First-principles data

| Formula | Symmetry | System | Theory | Remark | E_vac − EF [eV] | experimental value |
|---|---|---|---|---|---|---|
| Sc3In2N5 | C2/m | (100) surface, 18.4 Å film | DFT-PBE | - | 5.03 | - |
| LiFe6Ge4 | R-3m | (0001) surface, 12.7 Å film | DFT-PBEsol | not the ground state | 4.89 | - |
| SnP | I4mm | (110) surface, 8.1 Å film | DFT (LDA) | - | 4.64 | - |
| CoFe | Cmmm | (100) surface, 5.6 Å film | DFT-PBE | - | 3.71 | - |
| PtRh (112̄0) surface | #166 | 5.5 Å thin film | DFT-PBEsol | - | 5.19 | - |
| VTiGe₄ (110) surface | #22 | 8.6 Å thin film | DFT (LDA) | - | 4.11 | - |
| NbSiC2 | R3m | (11-20) surface, 4.8 Å film | DFT-PBE | - | 4.24 | - |
| RuRhAl2 | P4/mmm | (110) surface, 8.4 Å film | PW91 | - | 4.75 | - |
| NiCoFe₂ (110) surface | #47 | 4.0 Å thin film | DFT (LDA) | - | 4.85 | - |
| Fe | Fm-3m | (001) surface, 3.4 Å film | DFT-PBE | doubtful | 4.25 | Fe (bcc, Im-3m): work function 4.68 eV (single crystal, (001) face) |
| PdSeS (001) surface | #14 | 11.4 Å thin film | DFT-PBEsol | - | 5.06 | - |
| Ni₂SiGe (010) surface | #26 | 5.7 Å thin film | DFT-PBE | - | 4.38 | - |
| Fe₂O₃ (0001) surface | #167 | 6.6 Å thin film | DFT-PBEsol | - | 4.03 | Fe2O3 (α, R-3c): work function 5.4 eV (single crystal, (0001) face, polished and annealed) |
| Al₄RuOs (100) surface | #12 | 16.7 Å thin film | DFT-PBEsol | - | 3.08 | - |
| Mo2N | P63/mmc | (10-10) surface, 5.0 Å film | DFT-PBE | - | 4.64 | Mo2N (phase not stated): work function 5.33 eV |
| NbScPTe₂ | #160 | isolated sheet, 2-layer stack | PBE+D3(BJ) | doubtful | 4.58 | - |
| δ′-Ti₂N (001) surface | - | 11.0 Å thin film | DFT (r2SCAN) | - | 3.58 | - |
| Zr4TaC5 | I4/mmm | (110) surface, 4.6 Å film | DFT-PBEsol | - | 3.14 | - |
| Ru₃Fe (0001) surface | #194 | 4.2 Å thin film | RPBE | doubtful | 4.65 | - |
| NbMnSi₂ (001) surface | #4 | 14.3 Å thin film | DFT (r2SCAN) | doubtful | 3.42 | - |
| NiCo₂Si₆ (101̄0) surface | #164 | 6.5 Å thin film | DFT (LDA) | - | 4.93 | - |
| cubic ScN (110) surface | - | 15.8 Å thin film | DFT (LDA) | - | 3.58 | - |
| WP2 | C2/m | (100) surface, 7.4 Å film | DFT-PBEsol | - | 4.74 | - |
| NiCoRuGe₆ (112̄0) surface | #156 | 8.1 Å thin film | DFT (r2SCAN) | - | 4.69 | - |